When the S_P defect (site 1 of 2) in monoclinic Y5HfP6 (space group C2/m, no. 12) (sublattice concentration 1/18) is calculated with optB88-vdW (remark: doubtful: the average over energy may be far from the value at the Fermi level itself, and can even change the other way), the density of states within about 0.4 eV of the Fermi level is 0.206 states/eV per atom.
We ran HISS on orthorhombic Si2CSn (100) (space group Fmm2, no. 42) (film thickness 5.5 Å) and found that its electron affinity is 4.4 eV.
When monoclinic In2AlGa3Te5Se (space group Cm, no. 8) is calculated with rev-vdW-DF2, the hole mass (harmonic mean over directions) is 0.278 m_e and the energy of mixing from In2Ga4Te5Se and In2Al4Te5Se in the Cm structure is 0.362 meV/atom.
We ran DFT (r2SCAN) on the La_Nd defect in tetragonal NdBi2O4I (space group P4/mmm, no. 123) (sublattice concentration 1/4) and found that its density of states within about 0.4 eV of the Fermi level is 0.058 states/eV per atom, its spin polarisation near the Fermi level is 99.02 %, its net spin moment of the cell is 9 μB and its largest spin moment on one atom is 2.675 μB.